Calculated properties

The ligand transfer F* + BBr3 → Br* + BFBr2, which hands Br to a top Sc atom (originally bonded to 5 F) on fivefold-coordinated site on ScF3(100) (1.62 nm² cell) was studied in r2SCAN+rVV10 (remark: the saddle covers only a later part of the step), where its Br-Sc separation at the saddle point (bond formed in the reaction) equals 2.97 angstrom, its B-F separation at the saddle point (bond formed in the reaction) equals 1.36 angstrom, its interatomic B-Br distance in the activated complex (bond cleaved by the reaction) equals 2.48 angstrom and its lower bound on the imaginary frequency of the transition state equals 99 cm⁻¹.